Computed values

We ran r²SCAN on the W-N pair (W on Al's site and interstitial N) in Al (space group Fm-3m) (108-site supercell, 4.29 Å apart, sharing 1 host neighbour, N beside 4 Al) and found that its d$_{min}$(N-Al) is 1.85 Å.